Pb2Ti3O8 in R-3m; DFT-r2SCAN; G-modulus: 37 GPa; elastic modulus: 89 GPa
Sc6N5 in C2/m; DFT-r2SCAN; average volume per atom: 13 Å³/atom
TaO(AsO$_4$) in #36; DFT-r2SCAN; G-modulus: 45 GPa; elastic modulus: 109 GPa
VBO$_4$ (100) in #82; DFT-r2SCAN; surface formation energy: 0.3 J m⁻²